Formula & Space group & Case & Method & Result \\
\hline
SnCoO₃ & No. 148 & compare: mixture & PBEsol & PBEsol equilibrium volume 11.21 Å^3/atom; E_form at the PBEsol level -1.199 eV atom⁻¹; largest magnetic moment on any atom in GGA-PBEsol 2.44 μ_B \\
Pd₂MnO₆ & No. 10 & - & r2SCAN+U & density 6.14 g/cm^3; energy relative to competing phases 38 meV atom⁻¹ \\